We ran r2SCAN on bromine trapped by the titanium vacancy in TiAl (P4/mmm, no. 123) (remark: not checked against measurements; run without spin, though r2SCAN would give the crystal moments) and found that its common logarithm of the vacancy content per matrix atom that puts half of the Br in Br–vacancy complexes at 100 °C is -50.7, its common logarithm of the vacancy content per matrix atom that puts half of the Br in Br–vacancy complexes at 400 °C is -28.5 and its common logarithm of the vacancy content per matrix atom that puts half of the Br in Br–vacancy complexes at 800 °C is -18.2. We ran r2SCAN+rVV10 on rescaled r2SCAN geometries on bromine trapped by the silicon vacancy in VSi₂ (P6₂22, no. 180) (remark: not checked against measurements; the lowest interstitial has a host atom off its site, which may take a high barrier to reach; in the undisturbed crystal it would dissolve less, bind to vacancies much more strongly and perhaps move faster) and found that its common logarithm of the vacancy content per matrix atom that puts half of the Br in Br–vacancy complexes at 100 °C is -92.6, its common logarithm of the vacancy content per matrix atom that puts half of the Br in Br–vacancy complexes at 400 °C is -51.2 and its common logarithm of the vacancy content per matrix atom that puts half of the Br in Br–vacancy complexes at 800 °C is -32.1. We ran r2SCAN on Br bound to a monovacancy in Ta (Im3̄m, no. 229) (remark: not checked against measurements) and found that its common logarithm of the vacancy content per matrix atom that puts half of the Br in Br–vacancy complexes at 100 °C is -66.4, its common logarithm of the vacancy content per matrix atom that puts half of the Br in Br–vacancy complexes at 400 °C is -37.6 and its common logarithm of the vacancy content per matrix atom that puts half of the Br in Br–vacancy complexes at 800 °C is -24.3. We ran r2SCAN+rVV10 on rescaled r2SCAN geometries on bromine trapped by the platinum vacancy in PtAl₂ (Fm3̄m, no. 225) (remark: not checked against measurements; the lowest interstitial has a host atom off its site, which may take a high barrier to reach; in the undisturbed crystal it would dissolve less, bind to vacancies much more strongly and perhaps move faster) and found that its common logarithm of the vacancy content per matrix atom that puts half of the Br in Br–vacancy complexes at 100 °C is -32.0, its common logarithm of the vacancy content per matrix atom that puts half of the Br in Br–vacancy complexes at 400 °C is -17.6 and its common logarithm of the vacancy content per matrix atom that puts half of the Br in Br–vacancy complexes at 800 °C is -11.0.